Computed values

When Sr3LaPd4As4 (#12) is calculated with r2SCAN, the shear modulus (Hill average) is 34.96 GPa, the Young's modulus (Hill average) is 91.20 GPa, the Poisson's ratio (Hill average) is 0.304, the longitudinal speed of sound in a polycrystal is 4.311 km/s, the transverse speed of sound in a polycrystal is 2.287 km/s and the elastic Debye temperature is 266.3 K.
We ran HSE06 on the (110) Rb2AcOsO6 surface (#225) (6.1 Å slab) and found that its density of states within about 0.2 eV of the Fermi level is 0.420 states/eV per atom.